According to MACE-MPA-0 (machine-learned potential), Ta6Nb6Pd3Pt (R3) has a shear modulus (Hill average) of 72.20 GPa, a Young's modulus (Hill average) of 192.8 GPa, a highest zone-centre vibration of the computed cell of 166.1 cm⁻¹, an energy of mixing from Ta3Nb3Pt2 and Ta3Nb3Pd2 in the R32 structure of -1.130 meV/atom, a Poisson's ratio (Hill average) of 0.335 and a longitudinal speed of sound in a polycrystal of 4.742 km/s.